Compound  Symmetry  System  Method  eQV_zz/h (⁶⁷Zn) [MHz]  η_EFG  Voronoi spin population of the atom [electrons]  Integrated s spin density inside the atomic PAW sphere [electrons]  p-projected spin magnetization within the atom's PAW sphere [electrons]  d contribution to the site's PAW-sphere spin magnetisation [electrons]
wurtzite ZnO  P63mc  N on O's site next to Na on Zn's site, charge -1, spin 1/2, about C3v symmetry, nucleus: Zn with 4 O at 1.97 to 2.00 Å, 2.89 Å from the atom with the most spin  hybrid DFT (HSE06)  6.11  0.00  0.004  -0.001  -0.002  0.003